DFT results

compound & space group & system & theory & remark & result & experiment \\
\hline
ZrSn2N4 & R3m & - & HSE06 & - & calculated smallest valence-to-conduction band gap at the same k-point 2.013 eV & - \\
TeO$_{2}$ & Ima2, no. 46 & - & r2SCAN & - & formation energy from the elements -1.09 eV atom⁻¹ & TeO2 (P41212): formation enthalpy -77.69 kcal/mol (298 K) \\
Ti$_{2}$RuSi$_{2}$ & Immm, no. 71 & under biaxial strain of +1.6% in the (001) plane, other dimensions fixed & HSE06 & without LO-TO splitting & highest phonon wavenumber at q = 0 (without LO–TO splitting) 471 cm⁻¹ & - \\
W$_{2}$IrNi & Pmm2, no. 25 & +3% uniaxial strain parallel to [100] & LDA & - & calculated band-gap energy 0.00 eV & - \\
Zn2Hg4STe5 & P3m1 & - & Stillinger-Weber (force field) & - & volume per atom 30.3 Å³ per atom & - \\
L12 CrCo3 & Pm-3m & - & r2SCAN & - & formation energy from the elements 0.28 eV atom⁻¹ & - \\
SiGe$_{5}$N$_{8}$ & Cc, no. 9 & - & HSE06 & - & calculated band-gap energy 4.32 eV & - \\
AlGeP & Cm, no. 8 & - & DSH+SOC & - & calculated band-gap energy 1.17 eV & - \\
In$_{3}$AlS$_{6}$ & R3, no. 146 & - & LDA & - & volume per atom 20.2 Å³ per atom & - \\
MgAg$_{2}$Sn & P4/mmm, no. 123 & - & PBEsol & - & density of electronic states g(E) within roughly 0.2 eV on either side of the Fermi level 0.298 states/eV per atom; VRH shear modulus G 24.36 GPa; polycrystalline Young's modulus (Hill) 66.36 GPa; C11 116.5 GPa; C12 55.18 GPa; C13 67.17 GPa & - \\
PdGe & P2$_{1}$3, no. 198 & - & r2SCAN & - & formation energy from the elements -0.27 eV atom⁻¹ & - \\
Hg$_{2}$STe & I$\bar{4}$2d, no. 122 & - & LDA & - & formation energy from the elements -0.27 eV atom⁻¹ & - \\